Computed values

Formula  Space group  Case  Functional  Result
Mg2PBr  P-6m2  +3% shear strain between [1-100] and [11-20]  LDA  calculated band gap 0.6 eV
cubic strontium molybdate(IV)  -  at 2 GPa  rev-vdW-DF2  density of states within about 0.2 eV of the Fermi level 0.363 states/eV per atom